Computed values

crystal, symmetry, functional, calculated widest gap in the density of states around EF [eV], calculated energy gap between occupied and unoccupied states [eV]
Rb₂Cu₂STe, #38, DD-r2SCANH, 3.461, 3.461